First-principles data

Al4Se3 (Pnnm) by r2SCAN+rVV10 → formation enthalpy -0.46 eV/atom
1T-molybdenum(IV) sulfide by r2SCAN+rVV10 → formation enthalpy -0.70 eV/atom; vs observed: MoS2 (hexagonal, P63/mmc): formation enthalpy -275.7 kJ/mol, or -0.9525 eV/atom (298 K)